With rev-vdW-DF2, we obtain for the reaction AlH3(N(CH3)3)* → AlH2(N(CH3)3)* + H* on Ru(0001) precovered with 1.3 hfac per nm² (1.59 nm² cell, hfac: hexafluoroacetylacetonate) a d$_{TS}$(Al-H), breaking bond of 2.46 Å, a ν$_{imag}$ of the transition state (magnitude, slab frozen) of 380 cm^-1, a net Bader charge of the adsorbate at the transition state of 1.03 e and an E$_{ZPE}$(TS) − E$_{ZPE}$(IS) of -0.06 eV.